First-principles data

## CoAl in Pm-3m, V_Al–He complex, He coordinated by 8 Co and 6 Al
r²SCAN results
remark: run without spin, though r2SCAN would give the crystal moments
QTAIM atomic charge q(He): -0.11 e
Bader atomic volume of helium: 4.8 Å3